| compound | space group | case | method | remark | ionisation energy [eV] |
|---|---|---|---|---|---|
| InAl3Sb4 | P-43m | (210) surface plane, outermost layer Sb, subsurface InAl, from the bulk band edges | HSE06 | - | 4.70 |
| CsYP2O7 | P21/c | (010) surface, ending in O over O, O and O, from the bulk band edges | r²SCAN | - | 7.39 |
| strontium hafnate | Cmcm | (110) surface plane, outermost layer 2 O, subsurface O, from the bulk band edges | HSE06 | - | 7.12 |
| Ba3Zr2TiO9 | P-3m1 | (01-11) surface plane, outermost layer Ba3O3, subsurface Zr2TiO6, from the bulk band edges | r²SCAN | - | 3.69 |
| Cd5TeSe4 | P3m1 | (10-10) surface, ending in Cd5Se5 over Cd5Te2Se3, from the bulk band edges | HSE06 | - | 5.58 |
| H-lanthanum borate | P21/m | (11-1) surface plane, outermost layer O, subsurface O and O, from the bulk band edges | r²SCAN | - | 6.28 |
| Na4CoO4 | P-1 | (110) surface plane, outermost layer Na, subsurface O, from the bulk band edges | HSE06 | - | 5.04 |
| AuSeO3 | P-1 | (010) surface plane, outermost layer Se, subsurface O, from the bulk band edges | r2SCAN+rVV10 | - | 6.17 |
| wurtzite boron phosphide | - | (11-20) surface plane, outermost layer BP, subsurface BP, from the bulk band edges | r²SCAN | - | 4.98 |
| LiSbS2 | R-3 | (4-1-32) surface plane, outermost layer half a plane of Li6Sb6S10, subsurface S, from the bulk band edges | HSE06 | - | 6.20 |
| BaCaFe4O8 | P-31m | (10-10) surface, ending in Fe2O3 over Fe2O3, from the bulk band edges | r2SCAN+U | - | 7.48 |
| palladium(II) disulfate | P21/c | (001) surface plane, outermost layer O (out of SO3), subsurface SO2 (out of SO3) and O, from the bulk band edges | HSE06 | - | 9.01 |
| Be2Si2As3P | C2 | (11-1) surface, ending in BeSiAsP over BeAs, from the bulk band edges | HSE06 | - | 5.60 |
| scheelite-type LiBiF4 | - | (001) surface plane, outermost layer 2 F, subsurface LiBi, from the bulk band edges | r²SCAN | - | 8.39 |
| BaCa2Se3 | P-3m1 | (10-12) surface plane, outermost layer BaCa2Se3, subsurface BaCa2Se3, from the bulk band edges | r2SCAN+rVV10 | - | 4.69 |
| Ag2In2SiS6 | Cc | (010) surface plane, outermost layer S (out of SiS4), subsurface SiS3 (out of SiS4) and Ag, from the bulk band edges | HSE06 | - | 6.87 |
| Sr4RuO6 | R-3c | (10-11) surface plane, outermost layer O, subsurface 2 Sr, from the bulk band edges | r²SCAN | - | 1.87 |
| stannite CuZn2InSe4 | - | (110) surface plane, outermost layer Se, subsurface 2 Zn, from the bulk band edges | HSE06 | - | 5.91 |
| GdBi2O4Cl | P4/mmm | (001) surface, ending in half a plane of Cl over Bi, from the bulk band edges | HSE06 | - | 7.42 |
| La5Si3O13 | P63/m | (10-10) surface plane, outermost layer 2 O, subsurface SiO, from the bulk band edges | r²SCAN | - | 3.83 |
| Nd3CuGeS7 | P63 | (11-20) surface plane, outermost layer Nd, subsurface NdS, from the bulk band edges | r²SCAN | 4f levels left out | 4.22 |
| Ba3CaPdO6 | R-3c | (02-21) surface plane, outermost layer O, subsurface O and Ba, from the bulk band edges | r²SCAN | - | 4.32 |
| Sr5CaO6 | C2/m | (111) surface, ending in Sr2O2 over SrCaO2, from the bulk band edges | HSE06 | - | 4.59 |
| rubidium cadmium bromide | Pnma | (001) surface plane, outermost layer Br, subsurface Rb, from the bulk band edges | r2SCAN+rVV10 | - | 6.48 |